{"compound": "a-InGaZnO₄ obtained at a quenching rate of 270 K ps⁻¹", "system": "Zn atom (neighbours O at 1.95, 2.07, 2.09 and 2.11 Å; nearest metal Zn at 2.75 Å; 2.35 Å from the defect) at an O vacancy (charge +1; the missing O was bonded to 2 In, 1 Ga and 1 Zn; nearest metals In at 1.9 Å, Zn at 2.3 Å, In at 2.8 Å, Ga at 3.3 Å and Ga at 3.4 Å)", "method": "HSE06 on r2SCAN geometries", "remark": "not checked against measurements; a learned potential made the glass; it may ionize in a larger cell; the isotropic part lacks core polarization; this form is never the stable one in HSE06", "isotropic ⁶⁷Zn hyperfine coupling constant [MHz]": 44.5, "⁶⁷Zn hyperfine coupling Axx (smallest-magnitude principal value) [MHz]": 41.8, "⁶⁷Zn hyperfine principal value (intermediate in magnitude) [MHz]": 42.6, "principal ⁶⁷Zn HFCC (largest in magnitude) [MHz]": 49.1}